First-principles data

Q: What does DFT (r2SCAN) give for a (11-1)-oriented surface of monoclinic MoNbO4 [P2/c]?
A: The surface energy is 1.1 J/m².

Task: estimate the r2SCAN+rVV10 result for a (001)-oriented surface of orthorhombic VTaS4 [Pmc2_1].
Answer: surface energy 0.2 J/m²

Q: What does r2SCAN+U give for a (001)-oriented surface of monoclinic TiVO5H [P2_1/c]?
A: The surface energy is 0.7 J/m².

Q: What does DFT (r2SCAN) give for the (10-11) surface of CaGaAlSiN4 [P31] (remark: may be polar)?
A: The surface energy is 2.2 J/m².

Q: What does DFT (r2SCAN) give for a (10-10)-oriented surface of hexagonal Sn3Pt2RhSr3 [P-62m]?
A: The surface energy is 0.8 J/m².

Task: estimate the r2SCAN+rVV10 result for a (1-21)-oriented surface of triclinic NaSiSe2 [P-1].
Answer: surface energy 0.4 J/m²

Task: estimate the DFT (r2SCAN) result for the (110) surface of BiInO4 [P-421m].
Answer: surface energy 1.1 J/m²

Q: What does DFT-PBEsol give for the (0001) surface of Ni5Pt3 [P3m1]?
A: The surface energy is 1.5 J/m².

Q: What does DFT (r2SCAN) give for a (01-1)-oriented surface of triclinic Ga15V47TiBC16 [P1]?
A: The surface energy is 2.5 J/m².

Q: What does DFT (r2SCAN) give for a (110)-oriented surface of orthorhombic In6Ir3Te [Fmm2]?
A: The surface energy is 1.1 J/m².

Q: What does DFT (r2SCAN) give for the (20-21) surface of Ta2CP [P63/mmc]?
A: The surface energy is 2.1 J/m².

Q: What does DFT (r2SCAN) give for the (1-10) surface of TiGeF6 [P-1]?
A: The surface energy is 0.2 J/m².

Task: estimate the r2SCAN+rVV10 result for the (101) surface of SrSnSe2 [C2/m].
Answer: surface energy 0.4 J/m²

Task: estimate the DFT-PBEsol result for a (100)-oriented surface of cubic Pd15Ir4Ti13N6 [Pm-3m].
Answer: surface energy 2.1 J/m²

Task: estimate the DFT (r2SCAN) result for the (132) surface of Li2Ca6Mg3ZrS12 [C2/m].
Answer: surface energy 0.5 J/m²

Q: What does r2SCAN+rVV10 give for a (110)-oriented surface of tetragonal ordered Cd0.75Zn0.25Te [I-42m]?
A: The surface energy is 0.4 J/m².

Q: What does DFT (r2SCAN) give for a (112)-oriented surface of tetragonal Nb5Ge3B [I4/mcm]?
A: The surface energy is 1.5 J/m².

Task: estimate the DFT (r2SCAN) result for the (213) surface of TlCuZn14S16 [I-42m] (remark: perhaps lowered by a distortion).
Answer: surface energy 0.7 J/m²

Task: estimate the DFT (r2SCAN) result for a (0001)-oriented surface of hexagonal Ga2InNi3 [P6/mmm] (spin polarisation off).
Answer: surface energy 1.1 J/m²

Q: What does r2SCAN+rVV10 give for a (114)-oriented surface of tetragonal zinc nitride fluoride (Zn2NF) [I-42d]?
A: The surface energy is 1.1 J/m².

Q: What does DFT (r2SCAN) give for the (211) surface of Pm2Zr2O7 [Fd-3m]?
A: The surface energy is 1.8 J/m².

Task: estimate the DFT (r2SCAN) result for the (11-20) surface of LaLuO3 [R-3].
Answer: surface energy 1.0 J/m²

Task: estimate the DFT (r2SCAN) result for a (0001)-oriented surface of trigonal HgSi2O4 [P-3m1].
Answer: surface energy 0.0 J/m²

Q: What does DFT (r2SCAN) give for a (01-1)-oriented surface of triclinic Mo5OsLi12O24 [P1]?
A: The surface energy is 0.5 J/m².